DFT results

Formula; Space group; System; Theory; Calculated energy gap [eV]; lab value
Ga2TeSe; -; sheet; HSE06@PBE; 1.88; -
Hf2N3Zr2; R3m; -2.25% (10-10) biaxial strain, out-of-plane dimension fixed; PBE; 0.00; -
BrCl2K3; P-3m1; under biaxial strain of -2% in the (0001) plane; LDA (VWN); 4.09; -
CoAl; R-3m; +1.5% uniaxial strain along [11-20], other dimensions held; PBEsol; 0.00; unstrained CoAl (Pm-3m): band gap = 0 eV (metallic, no gap)
Ca2O6TiZr; Fm-3m; -; PBEsol; 2.45; -
ordered Si0.5Ge2.5N4; Pm; under biaxial strain of +0.75% in the (001) plane; PBEsol; 2.43; -
NiSb2; Pnnm; -0.5% biaxial strain in the (010) plane; PBE; 0.00; -
N8Si5Zr; I-4; with the lattice vectors of GeSi5N8; HSE06@PBE; 4.94; -
cubic LaAlO3; Pm-3m; -3% uniaxial strain along [111]; HSE06; 4.83; unstrained LaAlO3 (amorphous): band gap = 5.6 eV
Ge2SbScSe5; P3m1; -; HSE06; 0.95; -
ordered MgS0.5Se0.5; P3m1; -; HSE06@PBE; 3.67; -
Na2O3Si; Cmc2_1; under biaxial strain of +1% in the (010) plane; PBEsol; 3.84; -